Compound; Symmetry; Functional; Calculated G₀W₀ quasiparticle gap (excitonic effects neglected) [eV]
Sb2O2(SO4); No. 5; G0W0@r2SCAN, before the exciton; 6.02
CNOF5; No. 1; G0W0@r2SCAN, before the exciton; 9.37
Hg3TaOF5; P1; G0W0@r2SCAN, before the exciton; 4.15
MgCN2; R-3m; G0W0@r2SCAN, before the exciton; 6.74
LiBiF4; I41/a; G0W0@r2SCAN, before the exciton; 7.91
As8O11; No. 1; G0W0@r2SCAN, before the exciton; 4.52
Li2BaSnS4; No. 121; G0W0@r2SCAN, before the exciton; 4.34
LiPHF5; No. 1; G0W0@r2SCAN, before the exciton; 13.26
AlAsO3; Pnma; G0W0@r2SCAN, before the exciton; 5.67
Si2PF11; P3m1; G0W0@r2SCAN, before the exciton; 10.76
NaAlSeS; No. 33; G0W0@r2SCAN, before the exciton; 5.05
Li2TiO3; No. 44; G0W0@r2SCAN, before the exciton; 4.79
β-MgMoO4; -; G0W0@r2SCAN, before the exciton; 6.45
Cs2TiOF4; P4mm; G0W0@r2SCAN, before the exciton; 7.66
ThTeO5; C2/c; G0W0@r2SCAN, before the exciton; 4.57
(NH4)3Si4H8Cl3; No. 3; G0W0@r2SCAN, before the exciton; 5.01